When K3SeO4H (space group P-43m) is calculated with DFT-LDA (remark: without LO-TO splitting), the highest Γ-point phonon frequency is 835 1/cm.
When RhPdO2 (space group R-3m) (-1% uniaxial strain along [11-20]) is calculated with DFT (PBEsol) (remark: without LO-TO splitting), the highest Γ-point phonon frequency is 673 1/cm. Measurements on unstrained RhPdO2 (delafossite, R-3m) find a highest zone-centre phonon of 664 cm⁻¹ (A1g, highest of Raman-active modes only, Raman scattering).